We ran ωB97X-D3(BJ) on gaseous TiH3 (name: titanium trihydride) and found that its Hirshfeld charge on Ti is 0.54 e, its partial charge per H atom (Hirshfeld) is -0.18 e, its Hirshfeld spin on Ti is 1.05 and its Hirshfeld spin on each H is -0.02.
When gaseous Ti(NHMe)4 (name: tetrakis(methylamido)titanium) is calculated with ωB97X-D3(BJ), the Hirshfeld charge on Ti is 0.53 e, the least positive Hirshfeld charge on one methylamido ligand is -0.14 e and the most positive Hirshfeld charge on one methylamido ligand is -0.12 e.
We ran ωB97X-D3(BJ) on gaseous TiF4(PH3)⁻ (doublet, in loosely held pieces, anion of: tetrafluoro(phosphine)titanium) and found that its Hirshfeld charge on Ti is 0.47 e, its least positive Hirshfeld charge at a single F center is -0.36 e, its most positive Hirshfeld charge on a single F atom is -0.33 e, its Hirshfeld spin on Ti is 0.91 and its Hirshfeld spin on each F is 0.02.
When gaseous TiS (name: titanium monosulfide) is calculated with ωB97X-D3(BJ), the Hirshfeld charge on Ti is 0.42 e, the Hirshfeld charge on S is -0.42 e, the Hirshfeld spin on Ti is 2.11 and the Hirshfeld spin on S is -0.11.